Simulation summary

GFN1-xTB (tight binding) gives Pb3SnTe4 [Pm-3m, #221] a shear modulus (Hill average) of 54.89 GPa, a Young's modulus (Hill average) of 139.4 GPa, an elastic constant C11 of 340.6 GPa, an elastic constant C12 of -18.52 GPa, an elastic constant C44 of 17.52 GPa and a Poisson's ratio (Hill average) of 0.270.